rev-vdW-DF2 gives AlCo₂Mo [P4/mmm] a theoretical bandgap energy of 0.0 eV.